Simulation summary

Compound	Space group	System	Method	Result	measured
cesium cadmium niobium sulfide Cs2Cd3Nb2S9	P1, triclinic	-	DFT-r2SCAN	density ρ 3.79 g cm⁻³; energy relative to competing phases 107 meV/atom	-
CsSbXeCl6	F-43m, cubic	-	DFT-r2SCAN	density ρ 2.43 g cm⁻³; energy relative to competing phases 84 meV/atom; cohesive energy (E_coh) 2.32 eV/atom	-
thallium barium chloride Tl3BaCl5	P4/nmm, tetragonal	-	r2SCAN+rVV10	density ρ 5.81 g cm⁻³; energy relative to competing phases 21 meV/atom; cohesive energy (E_coh) 3.56 eV/atom	-
Y-Co-Ni compound YCoNi4	P6/mmm, hexagonal	-	DFT-r2SCAN	density ρ 7.90 g cm⁻³; energy relative to competing phases 24 meV/atom; cohesive energy (E_coh) 4.82 eV/atom; N(EF) 0.79 per eV per atom	-
cesium silver tantalum selenide Cs2AgTaSe4	C2, monoclinic	-	DFT-r2SCAN	density ρ 5.01 g cm⁻³; energy relative to competing phases 7 meV/atom; cohesive energy (E_coh) 3.93 eV/atom	-
tantalum tungsten carbide TaWC	P21212, orthorhombic	no spin	DFT-r2SCAN	density ρ 16.00 g cm⁻³; cohesive energy (E_coh) 8.23 eV/atom; N(EF) 0.35 per eV per atom	-
(C2H6O)2(Br2)	C2/m	-	r2SCAN+D4	density ρ 1.82 g cm⁻³; energy relative to competing phases 221 meV/atom	-
Sr2FeO4	P4/nmm	-	r2SCAN+U+rVV10	density ρ 4.94 g cm⁻³; N(EF) 0.108 per eV per atom	-
calcium cyanamide (CaCN2)	R-3m, rhombohedral	-	r2SCAN+rVV10	density ρ 2.32 g cm⁻³; cohesive energy (E_coh) 5.94 eV/atom	density 2.29 g/cm³ (given as specific gravity)
ν-europium borate	-	-	DFT-r2SCAN	density ρ 5.91 g cm⁻³; energy relative to competing phases 35 meV/atom; cohesive energy (E_coh) 6.37 eV/atom	-
manganese cobalt boride MnCoB	P-62m, hexagonal	-	DFT-PBE	density ρ 7.40 g cm⁻³; energy relative to competing phases 21 meV/atom; cohesive energy (E_coh) 5.37 eV/atom; N(EF) 0.42 per eV per atom	-
actinium cadmium indium oxide AcCdInO4	Pnma, orthorhombic	-	DFT-r2SCAN	density ρ 8.58 g cm⁻³; energy relative to competing phases 80 meV/atom; cohesive energy (E_coh) 4.89 eV/atom	-
tungsten sulfide W3S14	C2, monoclinic	no spin	r2SCAN+rVV10	density ρ 4.11 g cm⁻³; cohesive energy (E_coh) 4.45 eV/atom	-
cesium bismuth cadmium oxide CsBi2CdO6	P-1, triclinic	-	r2SCAN+rVV10	density ρ 6.00 g cm⁻³; energy relative to competing phases 75 meV/atom; cohesive energy (E_coh) 3.62 eV/atom	-
potassium vanadium oxide KV2O5	Cmme, orthorhombic	-	r2SCAN+U	density ρ 2.77 g cm⁻³	-
Te4O11F2	C2/c, monoclinic	-	DFT-r2SCAN	density ρ 5.90 g cm⁻³; energy relative to competing phases -1 meV/atom; cohesive energy (E_coh) 3.58 eV/atom	-